crystal	space group	case	theory	result
tetragonal Pd5Pt4Bi intermetallic	I4/mmm	(112)-oriented surface	DFT-r2SCAN	E_surf 1.55 J/m2
tetragonal potassium barium oxide (KBa4O4)	I4/m	spin polarization neglected	DFT-r2SCAN	ΔH_f -2.33 eV per atom
monoclinic tantalum rhenium oxide (TaReO6)	Pc	(010)-oriented surface	DFT-r2SCAN	E_surf 0.49 J/m2
rhombohedral bismuth niobium sulfide (BiNb2S4)	R-3m	-	optB88-vdW	magnetic moment per atom 0.00 μB per atom